crystal, space group, system, functional, remark, result
an extra He atom in amorphous Ti37Al27C36, -, "in one cell, at the highest saddle of the easiest endless path, with nearby atoms Al 2.14, Al 2.15, Al 2.20, C 2.24, C 2.35, Ti 2.51, Ti 2.53, Ti 2.95, Ti 3.17, Ti 3.20 Å away, without zero-point energy", RPBE on rescaled r²SCAN geometries, "not checked against measurements; a cell of the glass isn't fully settled; the settled glass's own saddles weren't calculated, which makes the barrier unsure; for H in metallic glasses such barriers are mostly above the measured ones; a learned potential made the glass", "activation energy of permeation (per atom, from He gas) 2.64 eV"
gaseous HfBr4, -, name: hafnium tetrabromide, binary-encounter-Bethe (BEB) theory on G0W0 levels//ωB97X-D3(BJ), not checked against measurements, total electron-impact ionization cross section at 12 eV 0.482 Å²; total electron-impact ionization cross section at 15 eV 4.28 Å²; total electron-impact ionization cross section at 20 eV 9.83 Å²; total electron-impact ionization cross section at 30 eV 16.2 Å²; total electron-impact ionization cross section at 50 eV 20.3 Å²; total electron-impact ionization cross section at 70 eV 20.6 Å²
cubic boron nitride, -, "Mn-on-B substitution (Mn_B), charge +1, spin 1/2, about D2d symmetry, nucleus: B with 4 N at 1.54 to 1.57 Å, 2.62 Å from the atom with the most spin, mean of 8 alike", DD-PBE0 on HSE06 geometries, -, isotropic ¹¹B hyperfine coupling a 3.48 MHz; axial ¹¹B hyperfine coupling b (A∥ = a + 2b) 1.53 MHz; quadrupole coupling eQVzz/h of ¹¹B -0.38 MHz; net spin on the atom (in its Voronoi cell) 0.003 electrons
HZO, Pc, "Pt-on-Hf substitution (Pt_Hf), polar orthorhombic phase, Hf and Zr in alternate (001) planes, charge +1, spin 1/2, about C1 symmetry, nucleus: O with 2 Hf at 2.01 to 2.18 Å and 1 Zr at 2.16 Å, 2.76 Å from the atom with the most spin", HSE06, -, principal ¹⁷O hyperfine value (smallest in size) 0.16 MHz; principal ¹⁷O hyperfine value (middle in size) 0.20 MHz; principal ¹⁷O hyperfine value (largest in size) -8.59 MHz; core-polarization part of the isotropic ¹⁷O hyperfine coupling 2.27 MHz
the gas-phase protolysis Pt(CH3O)2F4 + CH3OH → Pt(CH3O)3F3 + HF, -, -, ωB97M-V//ωB97X-D3(BJ), this method missed its lab check on transition metals' reaction enthalpies; strong spin-orbit coupling is left out, reaction enthalpy at 298 K -23.9 kJ/mol; Gibbs energy of reaction at 100 °C and 1 bar -16.5 kJ/mol; Gibbs energy of reaction at 200 °C and 1 bar -14.3 kJ/mol; Gibbs energy of reaction at 300 °C and 1 bar -12.2 kJ/mol; Gibbs energy of reaction at 400 °C and 1 bar -10.2 kJ/mol
a-La2O3 on a-HfO2, -, O atom (bonded to 4 La at 2.25 to 3.14 Å; 6.3 Å from the defect's centre; 4.9 Å into the amorphous La2O3 from the other interface) at an O vacancy (charge +1; spin moment 1 μB; 3.5 Å into the amorphous La2O3 from the interface) in a stack, HSE06 ΔSCF, atoms' shifts narrowly missed their lab check; one small model of the interface; the mean of any spin-split line, core-level O 1s binding-energy shift (relative to the same atom without the defect) 0.09 eV
amorphous 5:1:3 indium-gallium-zinc oxide, -, "O atom (bonded to 2 In and 2 Zn; 3.41 Å from the defect) at an O vacancy (charge +2; the missing O was bonded to 2 In and 2 Zn; nearest metals Zn at 1.8 Å, Zn at 2.0 Å, In at 2.4 Å, In at 2.4 Å and Ga at 3.1 Å)", r2SCAN, "not checked against measurements; a learned potential made the glass; includes a lasting rearrangement of the glass; without the cell's charged background, about 0.2 eV higher per unit of positive charge; with the core hole its sign may differ", initial-state O 1s binding-energy shift (relative to its element's mean in the defect-free film) -0.10 eV; initial-state O 1s binding-energy shift (relative to the same atom without the defect) -0.01 eV
pseudomorphic Al0.25Ga0.75N on GaN(0001), -, Ga atom (bonded to 3 N at 1.97 to 2.08 Å and 1 Ga at 2.66 Å; 1.8 Å from the defect's centre; 6.1 Å into the GaN from the interface at the Ga face (0001) of GaN) at an N vacancy (charge -1; 6.2 Å into the GaN from the interface at the N face (000-1) of GaN) in a stack, HSE06 ΔSCF, atoms' shifts narrowly missed their lab check; one small model of the interface; the alloy is an ordered stand-in, core-level Ga 2p binding-energy shift (relative to the same atom without the defect) -0.86 eV
monoclinic HfO2, P21/c, "C on O's site next to Ca on Hf's site, charge 0, spin 1, on the O site with 3 Hf at a mean 2.08 Å, about C1 symmetry, nucleus: Hf with 6 O at 2.10 to 2.17 Å and 1 C at 2.34 Å, 2.34 Å from the atom with the most spin", r²SCAN on HSE06 geometries, -, net spin on the atom (in its Voronoi cell) 0.081 electrons
F-43m AlP containing 7.6×10²⁰ cm⁻³ of Sn_Al defects (3.12% of Al sites), -, "neutral dopants on a regular lattice, r2SCAN cell of the dopant-free crystal, SOC off", LAK on r²SCAN geometries, the same calculation in HSE06 missed its lab check, Fermi level above the valence band edge 2.683 eV; optical effective mass of the electrons 0.480 m_e; unscreened plasma energy 1.48 eV
H transfer to the surface (Si2H6* → SiH3SiH2* + H*) on the Si-terminated (112) slab of tetragonal MoSi2 with a preadsorbed Cl layer of 8.1 atoms nm⁻², -, cell cross-section 1.24 nm^2, RPBE//rev-vdW-DF2, "the layer has a lower arrangement that the search missed; the saddle has no imaginary mode on a rigid slab; the surface itself rearranges; the layer rearranges into a higher form than its reference, and a lower one may exist; may include a further rebuilding of the surface", "energy of the transition state relative to the gas-phase reactant 1.64 eV; energy of the transition state less that on the clean surface, both relative to the gas 0.97 eV"
Ca-doped antipolar orthorhombic Pbca ZrO2 with 6.25% Ca on the cation sites and 3.12% charge-compensating O vacancies on the O sites, -, "epitaxially strained to the (001) plane of the polar phase at +2% biaxial strain, in its own lowest-energy orientation, single Zr30Ca2O62 SQS", r²SCAN+rVV10, -, mean Bader charge of Ca 1.59 e; mean Bader charge of Zr 2.68 e; mean Bader charge of O -1.35 e